DFT results

We ran PBEsol+DMFT on Bi substituting for Ti (6-fold site) in Ti3AlN2 (P63/mmc) (1 in 24) and found that its largest screened d-shell local moment in the paramagnetic phase is 0.137 μ_B and its largest instantaneous d-electron local moment is 1.536 μ_B. When orthorhombic In2PAs(010) surface (No. 26) (14.6 Å film) is calculated with optB86b-vdW, the ionization potential is 5.00 eV. When tetragonal Ca2LaAu2 (No. 127) is calculated with DFT-r2SCAN, the V/N is 27.9 Å3/atom. We ran DFT (LDA) on monoclinic V3Mo8(100) surface (No. 12) (9.4 Å film) and found that its density of states within about 0.2 eV of the Fermi energy is 0.852 states/eV per atom. We ran DFT-PBEsol on Cd substituting for In in Y6RuIn2 (P31m) (1 in 6) and found that its substitutional energy is 0.59 eV. We ran DFT-r2SCAN on monoclinic Ca2Ti3O8(110) surface (No. 12) (15.7 Å film) and found that its E_surf is 0.96 J/m^2. We ran DFT-PBEsol on a (110) slab of cubic neptunium dioxide (NpO2) (No. 225) (3.8 Å film) and found that its net magnetization is 1.00 Bohr magnetons per atom. When tetragonal La2PdGa(110) surface (No. 123) (5.1 Å film) is calculated with r2SCAN+SOC, the WF is 2.57 eV.